{"compound": "In3Nb2Ti4N3", "space_group": "C2/c", "method": "DFT-r2SCAN", "states at the Fermi level per eV per atom of its element (Ti 3d)": 0.85, "states at the Fermi level per eV per atom of its element (Nb 4d)": 0.86, "states at the Fermi level per eV per atom of its element (In 5s)": 0.013, "states at the Fermi level per eV per atom of its element (In 5p)": 0.14, "states at the Fermi level per eV per atom of its element (N 2p)": 0.067}
{"compound": "RhZr6P2", "space_group": "P-62m", "method": "DFT-r2SCAN", "states at the Fermi level per eV per atom of its element (Zr 4d)": 1.11, "states at the Fermi level per eV per atom of its element (Rh 4d)": 0.37, "states at the Fermi level per eV per atom of its element (P 3p)": 0.094}
{"compound": "Be17Zr2", "space_group": "R-3m", "method": "DFT-r2SCAN", "states at the Fermi level per eV per atom of its element (Zr 4d)": 0.47}
{"compound": "FeCoP6", "space_group": "C2/m", "method": "DFT-r2SCAN", "states at the Fermi level per eV per atom of its element (Fe 3d)": 0.18, "states at the Fermi level per eV per atom of its element (Co 3d)": 0.031, "states at the Fermi level per eV per atom of its element (P 3p)": 0.027}
{"compound": "L10 PtCo", "space_group": "P4/mmm", "method": "DFT-r2SCAN", "states at the Fermi level per eV per atom of its element (Co 3d)": 0.95, "states at the Fermi level per eV per atom of its element (Pt 5d)": 0.27}
{"compound": "UNiBa2S5", "space_group": "Cmc21", "method": "r2SCAN+rVV10", "states at the Fermi level per eV per atom of its element (Ba 5d)": 0.036, "states at the Fermi level per eV per atom of its element (Ni 3d)": 1.02, "states at the Fermi level per eV per atom of its element (U 6d)": 0.084, "states at the Fermi level per eV per atom of its element (U 5f)": 0.73, "states at the Fermi level per eV per atom of its element (S 3p)": 0.068}
{"compound": "In2LaSr3", "space_group": "Pmc21", "method": "DFT-r2SCAN", "states at the Fermi level per eV per atom of its element (Sr 4d)": 0.71, "states at the Fermi level per eV per atom of its element (La 5d)": 1.12, "states at the Fermi level per eV per atom of its element (La 4f)": 0.12, "states at the Fermi level per eV per atom of its element (In 5s)": 0.025, "states at the Fermi level per eV per atom of its element (In 5p)": 1.41}
{"compound": "Nb5P3", "space_group": "Pnma", "method": "DFT-r2SCAN", "states at the Fermi level per eV per atom of its element (Nb 4d)": 0.72, "states at the Fermi level per eV per atom of its element (P 3p)": 0.091}